LDA predicts that Fe7Si4 [P-6m2] (on the lattice of Fe7Ge4) has a density of states within about 0.4 eV of the Fermi level of 1.055 states/eV per atom, a spin polarisation near the Fermi level of -31.98 % and a largest spin moment on one atom of 2.211 μB.